Computed values

[PBEsol on r2SCAN geometries] NbSi2 (P6_222), Ca-for-Nb substitution (Ca_Nb) (remark: not checked against measurements): dissolution energy of Ca with elemental bulk Ca and Nb as reference states = 2.98 eV
[RPBE on rescaled r2SCAN geometries] TiSi2 (Fddd), interstitial S atom (S_i), energetically most favorable site, S supplied by H2S precursor, H2 given off (remark: not checked against measurements; the lowest interstitial has a host atom off its site, which may take a high barrier to reach): solution energy without ZPE correction = 2.79 eV, ZPE-corrected solution energy (ZPE from r2SCAN) = 2.71 eV
[r2SCAN] TaN (P-6m2), interstitial Rh (remark: not checked against measurements): Rh defect formation energy (reference: elemental bulk Rh) = 11.14 eV